With RPBE//rev-vdW-DF2, we obtain for CH2C(O)CHCCH on Al-terminated NiAl(100) (remark: the same calculation in rev-vdW-DF2 missed its lab check) a ΔE_f (vs. CH4(g), H2O(g), H2(g)) of 5.12 eV.
Calculations on polar orthorhombic (Pca21) Hf0.5Zr0.5O2 with Sc on 3.12% of the cation sites and H on 1.56% of the anion sites (stress-free, one quasi-random Zr16Hf15ScO63H cell, uniform polarization reversal through the tetragonal structure) with GGA-PBEsol (remark: not checked against measurements) yield a polarization switching barrier of 57.1 meV per formula unit, a ΔE(reversed − initial), same dopant site occupancy of 3.8 meV per formula unit and a c-axis spontaneous polarization, half the polarization change on switching of 53.1 μC/cm².
Calculations on the Al–Mo complex (Al_In–Mo_In) in cubic indium sesquioxide (charge +2, spin 1/2, on the In site with 6 O at a mean 2.18 Å and the In site with 6 O at a mean 2.19 Å, about C1 symmetry, nucleus: In with 6 O at 2.15 to 2.42 Å, 3.43 Å from the atom with the most spin) with HSE06 hybrid DFT (remark: rough, as it's sensitive to the k-mesh; the isotropic part lacks core polarization) yield an isotropic part of the ¹¹⁵In hyperfine interaction of 45.5 MHz and an anisotropic ¹¹⁵In hyperfine interaction constant b (A∥ = a + 2b) of 0.91 MHz.
Calculations on Ti on Al's site in Ru2Al3 (space group I4/mmm) (the lowest of the inequivalent sites, rich limits set by the pure elements or spontaneous vacancies, ignoring other compounds) with PBEsol on r2SCAN geometries (remark: not checked against measurements) yield a solution energy of Ti under Ru-rich conditions, relative to bulk Ti of -1.56 eV and a solution energy of Ti under Al-rich conditions, relative to bulk Ti of -0.45 eV.
With HISS, we obtain for the P–Ga complex (P_N–Ga_i) in wurtzite gallium(III) nitride (net magnetization 0 μB (q = +3), 1 μB (q = +2), metastable geometry for q = +2) (remark: one charge is never the lowest (negative U); such values missed their lab check) a photon energy of vertical emission on electron capture at charge +3, if radiative of 0.71 eV, a Franck-Condon photoionization energy for electron release from charge +2 of 2.21 eV, a vertical photoluminescence energy for hole capture at charge +2 of 1.85 eV and a vertical hole photoionization energy of the defect in charge state +3 of 3.35 eV.
With DD-r2SCAN, we obtain for the Zr–O complex (Zr_La–O_i) in A-type lanthanum(III) oxide (most stable configuration of each charge state) (remark: not checked against measurements) a relaxation volume for q = +1, E_F at the VBM of 3.1 Å3, a relaxation volume of the defect with charge +1, electron chemical potential at the CBM of 3.6 Å3, a sensitivity of the defect formation energy to biaxial tensile strain in the (001) plane, charge state +1, electron chemical potential at the VBM of 68 meV/%, a strain derivative of the defect formation energy for uniaxial stress along [100] (tensile strain positive), charge state +1, E_F at the VBM, minimum over defect orientations of -31 meV/% and an upper limit over orientations of the formation energy vs. tensile strain slope, uniaxial stress along [100], charge +1, Fermi energy at the valence band edge of 70 meV/%.
With LC-ωPBE-D3(BJ)/SMD//B3LYP-D4, we obtain for the breaking of the Si-O bond in a cluster model of SiO2, Si(OSiH3)F2-OSiH3, on reaction with F⁻ in the aqueous phase (microsolvated by 6 extra waters, 1 mol/L etchant, associative route) (remark: this method missed its lab check; the change with temperature is unreliable) a log₁₀(k_TST/s⁻¹) per bond (80 °C, [etchant] = 1 M) of 6.1.
Calculations on cobalt metal (space group P6_3/mmc) (relaxed (0001)[1-100] shear, constant hydrostatic P = 8 GPa, stress and strain measured from the pressurized state) with GGA-PBEsol yield a bond length d of the most stretched Co–Co pair at a shear strain of 0% of 2.415 angstrom, a bond length d of the most stretched Co–Co pair at a shear strain of 1.4% of 2.432 angstrom, a bond length d of the most stretched Co–Co pair at a shear strain of 3.5% of 2.460 angstrom, a bond length d of the most stretched Co–Co pair at a shear strain of 7% of 2.524 angstrom, a bond length d of the most stretched Co–Co pair at a shear strain of 8.8% of 2.569 angstrom and a bond length d of the most stretched Co–Co pair at a shear strain of 9.6% of 2.594 angstrom.
Calculations on an O atom (neighbours Zn at 1.95 Å (which has 4 O), In at 2.11 Å (5 O), In at 2.15 Å (5 O); 2.57 Å from the defect) at interstitial H (charge -1; as H on metal; nearest metals In at 1.8 Å, In at 2.3 Å, In at 2.7 Å, In at 3.0 Å and Ga at 3.2 Å) in amorphous indium gallium zinc oxide with an atomic ratio of In:Ga:Zn = 3:1:1 with HSE06 ΔSCF on r2SCAN geometries (remark: not checked against measurements; a learned potential made the glass; usually not the lowest form at this charge; without the cell's charged background, about 0.2 eV higher per unit of positive charge) yield a ΔE_B(O 1s) with respect to the pristine-film O average of -0.72 eV.
Calculations on vanadium diffusion by exchange with a vacancy in dinickel silicide (space group Pnma) (at a Ni lattice site with a paired Ni vacancy, cell axes ordered b < a < c) with r2SCAN meta-GGA yield a q_Bader(V) at the transition state of 0.96 e, a V magnetic moment at the saddle point of 1.30 μ_B, a defect relaxation volume in the saddle-point configuration of 3.0 Å3, a minimum V-Si distance at the transition state of 2.39 angstrom and a minimum V-Ni distance at the transition state of 2.54 angstrom.
With HSE06 hybrid DFT, we obtain for interstitial N in InGaZnO4 (space group P2/m) (Ga and Zn ordered in rows, charge 0, spin 1/2, about Cs symmetry, nucleus: Zn with 4 O at 1.96 to 1.99 Å, 3.22 Å from the atom with the most spin, mean of 2 alike) a ⁶⁷Zn electric quadrupole coupling e²qQ/h of 9.89 MHz, a quadrupolar asymmetry parameter η_Q of 0.41, a net unpaired spin inside the atomic Voronoi polyhedron of 0.001 electrons and an integrated d spin density inside the atomic PAW sphere of 0.001 electrons.
Calculations on a Ga atom (bonded to 4 O; 3.09 Å from the defect) at an O vacancy holding one H (charge -1; as H on metal; the missing O was bonded to 3 Ga; nearest metals Ga at 1.6 Å, In at 2.2 Å, Ga at 2.3 Å, Ga at 2.9 Å and Ga at 3.4 Å) in amorphous In-Ga oxide (In:Ga = 1:2) with LAK on r2SCAN geometries (remark: such values missed their lab check; a learned potential made the glass; metals trap two of the electrons, and in HSE06 such forms are almost never as stable as charge +1) yield a quadrupole interaction constant C_Q of the ⁷¹Ga nucleus of 21.8 MHz.
With HSE06 hybrid DFT, we obtain for interstitial Ta in InAlP2 (space group P-4m2) (remark: a lower state may be missing; this method missed its lab check on levels) a PL band width W(300 K) for hole capture by the +1 state of 0.23 eV.
Calculations on the second transition state in the aqueous cleavage of the Si-H bond of Si(OSiH3)(SiH3)2-H (a cluster model of silicon's native oxide) by HF with H3O⁺ (3 further explicit waters, etchant at 1 mol/L, its parts already together, associative path; at this point: H transfer) with B3LYP-D4/C-PCM yield a Si–H distance to the leaving group of 1.485 angstrom and an unsigned wavenumber of the imaginary mode of 113 cm⁻¹.
With PBE0-D3(BJ)//ωB97X-D3(BJ), we obtain for fragmentation of the vapor-phase tetrahydrofuran adduct YCl3·THF on electron capture into a neutral chlorine atom and [YCl2·THF]⁻ (a cluster of weakly bound fragments) (thf: tetrahydrofuran) (remark: not checked against measurements) a 0 K thermochemical threshold energy of 5.16 eV.
Calculations on gaseous Nb(SiMe3)Cl4⁻ (doublet, anion of: tetrachloro(trimethylsilyl)niobium) with ωB97X-D3(BJ) yield a zero-point energy of 3.172 eV.
Calculations on the etch reaction MgF2(s) + 2 THF(g) → MgF2(THF)2(g) of bulk MgF2 crystal (space group P42/mnm) with r2SCAN+rVV10 yield an overall reaction energy per atom removed of 1.91 eV.
Calculations on a Sb-for-Zr substitution (Sb_Zr) in zirconium disilicide (space group Cmcm) with PBEsol on r2SCAN geometries (remark: not checked against measurements) yield a solution energy of Sb relative to bulk Sb and bulk Zr of 5.19 eV.
With HSE06 (relaxed in HSE06), we obtain for H_i defect in amorphous In-Sn-Zn oxide, cation ratio In:Sn:Zn = 1:1:1 (electron chemical potential at the CBM, ½H2 as the reservoir) (remark: a learned potential made the glass; not checked against measurements) a site-to-site standard deviation of the formation energy in charge state +1 of 0.18 eV and a SD over sites of the formation energy E_f in the -1 charge state (non-hydride configurations excluded at -1) of 0.54 eV.
With r2SCAN+rVV10//rev-vdW-DF2, we obtain for the reaction HF* → F* + H* on Al/Ir-terminated IrAl(110) precovered with 11.7 F per nm² (1.02 nm² cell) (remark: the same calculation in rev-vdW-DF2 missed its lab check on clean surfaces' barriers; the surface itself rearranges; the layer rearranges into a lower form than its reference; the layer has a lower arrangement that the search missed; counts from the reactant's rearranged layer; the top may be too high, as its layer is in a higher form than the reactant's; may include a further rebuilding of the surface) an E_a from the adsorbed reactant of 0.52 eV.
With r2SCAN+rVV10, we obtain for the etch step *ReCl2 + *Cl → ReCl3(g) (the Re is an adatom, and takes Cl from the terrace) on Re(0001) with 3.8×10¹⁴ cm⁻² Cl adsorbed on the terrace (A = 1.05 nm² per surface cell) (remark: the saddle covers only part of the step; the saddle may be that of another motion) an interatomic Re-Cl distance in the activated complex (bond made by the reaction) of 4.04 angstrom, a length of the shortest of 3 scissile Re-Cl bonds in the transition-state geometry of 2.46 angstrom, a Re–Cl separation at the saddle point (longest of 3 bonds broken in the reaction) of 3.56 angstrom and a lower bound on the imaginary frequency of the first-order saddle point of 64 cm⁻¹.
With r2SCAN on HSE06 geometries, we obtain for the B–Mg complex (B_Si–Mg_Si) in 4H-carborundum (space group P6_3mc) (4H polytype, charge -2, spin 1/2, on the quasi-cubic site of Si and the quasi-cubic site of Si, about C1 symmetry, nucleus: Mg with 4 C at 2.07 to 2.20 Å, part of the defect, 2.2 Å from the atom with the most spin) a ²⁵Mg quadrupolar coupling constant C_Q of 13.8 MHz and a net unpaired spin inside the atomic Voronoi polyhedron of 0.061 electrons.
With PBEsol on rescaled r2SCAN geometries, we obtain for F trapped at a vacancy of Ti in Ti2AlC (space group P63/mmc) (F next to 3 Ti, one Al atom moved from its own site to a site of Ti, including the vacancy's formation, F taken from HF with release of H2, removed Ti referred to the pure element) (remark: not checked against measurements) an energy of solution ΔE_sol (ZPE not included) of 2.53 eV and a zero-point-corrected dissolution energy (zero-point term from r²SCAN) of 2.47 eV.
With rev-vdW-DF2, we obtain for CH2CH2OH on Cl-precovered Ru(0001) (5.9 Cl/nm²) (lateral cell area: 1.02 nm²) a shortest C–Ru bond length between adsorbate and surface of 2.16 angstrom, a shortest O–Ru bond length between adsorbate and surface of 2.14 angstrom, a d(C–H) in the adsorbate of 1.10 angstrom, a length of the C–C bond in the adsorbed state of 1.51 angstrom, a d(C–O) in the adsorbate of 1.46 angstrom and a d(O–H) in the adsorbate of 1.00 angstrom.